Compound & Case & Functional & Remark & Energy difference from the rocksalt polymorph [meV per formula unit] \\
\hline
wurtzite MgO with 8 Be for Mg in 16 formula units & lowest arrangement found, stress-free & HSE06 on r2SCAN+rVV10 geometries & not checked against measurements; the rock-salt cell is probably only metastable; the rock-salt cell is far from its ideal form; the wurtzite cell's phonons weren't tested & -129.8 \\